Simulation summary

compound  symmetry  case  theory  remark  result
tetragonal B2HfNi2(103)  I4/mmm, No. 139  spin polarization neglected  r²SCAN  -  specific surface energy 2.64 J m-2
C15 Fe2Lu  Fd-3m, No. 227  -  r²SCAN  -  shear modulus G 26 GPa; Young's modulus 71 GPa
tetragonal Co2O8SrV2  I4_1/acd, No. 142  -  r2SCAN+U  -  ΔEf -2.31 eV/atom
tetragonal ordered Mg0.5Cd0.5Se  P-4m2, No. 115  -  r2SCAN+rVV10  -  bulk modulus K 52 GPa
trigonal Ba3Nb2O9Sr  P-3m1, No. 164  -  HSE06  -  theoretical bandgap 4.45 eV
monoclinic OSn2Sr6  P2_1/c, No. 14  -  r2SCAN+rVV10  -  particle elongation (Gibbs–Wulff construction) 1; particle flatness (Wulff model) 1.03; percentage area of the main crystallographic form in the equilibrium habit 32 %; ⟨γ⟩_Wulff 0.61 J m-2; formation energy ΔEf for a 5 nm crystallite -0.997 eV/atom; sphericity of the equilibrium crystal shape 0.909
orthorhombic GaSbSe3  Cmc2_1, No. 36  -  r2SCAN+rVV10  -  volume per atom 27.5 Å³ per atom
ilmenite CdO3Sn  -  -  TASK  -  theoretical Eg,dir^TASK − Eg,fund^TASK 0.09 eV
Ba3Si6O9N4  P3  -  G0W0 from r2SCAN  -  theoretical minimum direct gap minus fundamental gap from G0W0, excluding exciton binding 0.30 eV
tetragonal NbRu(211)  P4/mmm, No. 123  -  r²SCAN  -  specific surface energy 2.25 J m-2
hexagonal BaIn2P2  P6_3/mmc, No. 194  neutral v_In  r²SCAN  -  M_tot(with vacancy) − M_tot(pristine) 0.00 μB
LaBN2  P-1  -  HSE06  -  theoretical lowest direct bandgap 3.43 eV; theoretical Eg^SOC 3.21 eV
perovskite CaIrO3(010)  -  -  r²SCAN  on the O side of (010), with the saddle 0.12 eV below the gas  dissociative adsorption barrier of gas-phase H2 (r2SCAN) 0 eV
rhombohedral O2ScY  R-3m, No. 166  -  r²SCAN  -  ΔEf -3.16 eV/atom
triclinic K4MnO4  P-1, No. 2  -  r2SCAN+U  -  volume per atom 18.2 Å³ per atom
tetragonal BrClF2Pb2  P4/nmm, No. 129  -  r2SCAN+rVV10  -  density 7.49 g/cm3; formation energy with respect to competing phases 1 meV/atom; E_coh per atom 3.78 eV/atom
tetragonal GeIn2S  I-42d, No. 122  -  HSE06  -  theoretical lowest direct bandgap 0.69 eV; theoretical Eg^SOC 0.67 eV
Y8MgSc18N27  P-3m1  (01-11) surface  r²SCAN  -  specific surface energy 1.74 J m-2
rhombohedral Mg16NO48Sn15  R3, No. 146  -  r2SCANh  -  ΔEf -2.20 eV/atom
rhombohedral Bi8Se9  R-3m, No. 166  -  HSE06 with spin-orbit coupling  -  Eg(HSE06) − Eg(HSE06+SOC) 0.00 eV
rhombohedral Ag3In3Mg  R-3, No. 148  -  r²SCAN  -  magnetization M 0.00 μ_B/atom
tetragonal Cd2CuGaSe4  I-42m, No. 121  -  r2SCAN+rVV10  -  particle elongation (Gibbs–Wulff construction) 1.07; particle flatness (Wulff model) 1; percentage area of the main crystallographic form in the equilibrium habit 54 %; ⟨γ⟩_Wulff 0.523 J m-2; formation energy ΔEf for a 5 nm crystallite -0.517 eV/atom; sphericity of the equilibrium crystal shape 0.93
tetragonal NbPd2Pt(001)  I4/mmm, No. 139  -  r²SCAN  -  specific surface energy 2.08 J m-2
tetragonal CaGa5Pt  P4/mmm, No. 123  -  r²SCAN  -  density 7.47 g/cm3; formation energy with respect to competing phases 84 meV/atom; E_coh per atom 3.63 eV/atom; electronic DOS g(EF) 0.28 per eV per atom
orthorhombic ordered TiGe0.25Si1.75  I2_12_12_1, No. 24  -  r²SCAN  -  ΔEf -0.50 eV/atom
trigonal CrLa3O18Si6  P312, No. 149  -  r²SCAN  -  theoretical bandgap 3.12 eV
trigonal SSeW  P-3m1, No. 164  -  optB88-vdW  -  density 8.25 g/cm3; formation energy with respect to competing phases 11 meV/atom
tetragonal ordered Ta0.4Nb0.6(105)  I4/mmm, No. 139  -  r²SCAN  -  specific surface energy 2.35 J m-2
hexagonal GaO3Y  P6_3cm, No. 185  -  HSEsol  -  ΔEf -2.95 eV/atom
tetragonal H4LiNa2Rh  I4/mmm, No. 139  -  r²SCAN  -  bulk modulus K 40 GPa
Ho2Cu2Zn  P4/mbm  (110) surface  r²SCAN  -  specific surface energy 1.29 J m-2
zinc-blende InAs  F-43m  (110) surface  r2SCAN+rVV10  -  ΔE_ads(H2O) with the XC functional of this run -0.87 eV